Calculated properties

At the RPBE//rev-vdW-DF2 level, the reaction HfNF2* + H* → HfNF* + HF* on the Hf/N-terminated HfN(100) surface (remark: freeing the products takes more than this barrier; the path's real top is probably higher; a lower minimum lies just before the saddle; only an estimate, as no saddle converged; a reactant or product has no intact minimum) shows an E_act vs. separately adsorbed reactants of 2.51 eV.

At the HSE06-D3(BJ) on r²SCAN+rVV10 geometries level, a bilayer of SnSSe (S-Sn-Se from the bottom) on SnS2 in AbC BcA stacking (sites lettered from the bottom, anions in capitals, strained to a common lattice) (remark: not checked against measurements; sensitive to the layer spacing, which this method didn't relax) shows a total energy relative to the AbC AbC-stacked bilayer of 17.44 meV per unit cell.

At the harmonic transition-state theory on r²SCAN+rVV10//rev-vdW-DF2 level, MoBr4* → MoBr3* + Br* on Si-terminated tetragonal MoSi2(112) with 6.5 Br/nm² preadsorbed (lateral cell area: 1.24 nm²) (remark: the same calculation in rev-vdW-DF2 missed its lab check on clean surfaces' barriers; the layer has a lower arrangement that the search missed; the saddle has no imaginary mode on a rigid slab; the surface itself rearranges; the layer rearranges into a higher form than its reference, and a lower one may exist; getting through the layer probably has a higher barrier; may be too fast, as any rise to the separated fragments isn't counted) shows a log10 of the reactive sticking coefficient at 300 °C, neglecting site blocking by the layer of -20.6.

According to r2SCAN, an O atom (bonded to 3 Ga; 2.59 Å from the defect) at interstitial H (charge -1; as H on metal; nearest metals Ga at 1.6 Å, Ga at 2.6 Å, Ga at 2.7 Å, Ga at 2.8 Å and Zn at 2.9 Å) in amorphous Ga-Zn oxide (Ga:Zn = 5:1) (remark: not checked against measurements; a learned potential made the glass; usually not the lowest form at this charge; without the cell's charged background, about 0.2 eV higher per unit of positive charge; with the core hole its sign may differ) has an initial-state chemical shift of the O 1s binding energy from its mean in the defect-free film of 0.26 eV and a change in the atom's initial-state O 1s binding energy on introducing the defect of -0.11 eV.

According to HSE06, missing O atom with N added, near the boundary of amorphous HfO2 on amorphous In3GaZn2O8 (distance from interface 2 into the amorphous In3GaZn2O8: 0.5 Å) (remark: one site in one model; shallow levels aren't counted; the defect moves or rebonds away from this site; includes a wider rearrangement of the stack; a more oxidized form may be more stable) has a stable charge state at the a-In3GaZn2O8 VBM of 5 e.

At the TASK level, O-vacancy defect near the interface between SiO2 and Si(001) (distance from interface 1 into the amorphous SiO2: 5.3 Å) (remark: one site in one model; one charge is only metastable; the same calculation in HSE06 missed its lab check) shows a Fermi energy relative to the Si VBM at which charge states +2 and +1 are equally stable of -0.48 eV, a Fermi energy relative to the Si VBM at which charge states +2 and 0 are equally stable of -1.84 eV and a Fermi energy relative to the Si VBM at which charge states +1 and 0 are equally stable of -3.20 eV.

At the HSE06 (relaxed in HSE06) + transition-state theory with r²SCAN prefactors level, interstitial H in non-crystalline SnO2 (156-atom model no. 2) (remark: a learned potential made the glass; the activation energy is too high, to judge by measurements on In-Ga-Zn oxides) shows a log₁₀(D / cm² s⁻¹) in charge state +1 at 100 °C of -22.3, a log₁₀(D / cm² s⁻¹) in charge state +1 at 200 °C of -17.8, a log₁₀(D / cm² s⁻¹) in charge state +1 at 300 °C of -14.8 and a log₁₀(D / cm² s⁻¹) in charge state +1 at 400 °C of -12.7.

At the HSE06 level, the S–Sn complex (S_O–Sn_Hf) in monoclinic HfO2 (P21/c, No. 14) (charge +1, spin 1/2, on the O site with 3 Hf at a mean 2.08 Å, about C1 symmetry, nucleus: Hf with 7 O at 2.05 to 2.31 Å and 1 S at 2.88 Å, 2.88 Å from the atom with the most spin) (remark: this charge is never the stable one) shows a net spin within the atom's Voronoi cell of -0.009 electrons, a spin-up minus spin-down p occupation in the atom's PAW sphere of -0.001 electrons and a d-projected spin magnetization within the atom's PAW sphere of -0.008 electrons.